DFT results

| Crystal | Symmetry | Case | Functional | Remark | Result |
|---|---|---|---|---|---|
| monoclinic NdAl3B4O12 | C2/c | absolute temperature 600 K | r2SCAN | - | lattice thermal conductivity along the a axis within a single 100 nm grain 3.8 W/mK; intragrain lattice thermal conductivity along b for a grain size of 100 nm 4.5 W/mK; grain-interior phonon thermal conductivity parallel to c at 100 nm grain size 2.8 W/mK |
| Cu2Ba2S3 | C2/m | - | HSE06 | - | high-frequency dielectric constant ε∞ 5.28; n 2.30; n_max − n_min 0.276; sub-gap reflectivity R 0.155; electronic polarizability 24.9 Å³ per formula unit |
| SnBa2 | Pnma | electrons as charge carriers | r2SCAN + SOC | The undoped crystal's own electrons and holes change the coefficient by 10 μV/K or more up to 10¹⁹ per cm³ at 600 K and up to 10¹⁹ at 900 K, and the second set's often at heavier doping and lower temperature too. Those values hang on the gap, and on giving electrons and holes the same relaxation time. r2SCAN usually makes a gap too narrow. HSE06 gives these bands a gap of 0.38 eV | thermopower at 600 K for a doping level of 1e+18 cm⁻³ -102 μV K⁻¹; thermopower at 600 K for a doping level of 1e+19 cm⁻³ -231 μV K⁻¹; thermopower at 600 K for a doping level of 1e+20 cm⁻³ -114 μV K⁻¹; thermopower at 600 K for a doping level of 1e+21 cm⁻³ -62 μV K⁻¹ |
| NaBaBi | P-62m | at 600 K | r2SCAN+rVV10 | - | median free path ℓ of the phonons that carry heat 12 nm; median speed of heat-carrying phonons 1.5 km/s; median relaxation time of heat-carrying phonons 8.6 ps |